* cubic Ca$_3$Ir$_4$Ge$_4$(110) (#217), Ir-terminated, with Ge beneath: r2SCAN work function Φ 3.98 eV